DFT results

Q: What does DFT-PBEsol give for amorphous Zr3Al (melt-quenched) (remark: a learned potential made the glass)?
A: The typical distance from Al to the nearest Al is 2.72 Å, the typical distance from Al to the nearest Zr is 2.81 Å and the typical distance from Zr to the nearest Zr is 2.91 Å.